We ran PBE0-D3(BJ)//ωB97X-D3(BJ) on the gas-phase ligand exchange Nb(CH3)3F2 + Al(CH3)3 → Nb(CH3)4F + Al(CH3)2F (remark: not checked against measurements) and found that its H(TS) − ΣH(isolated starting reactants) at 298 K for step 2 of 2 on the singlet path is 11.4 kJ/mol.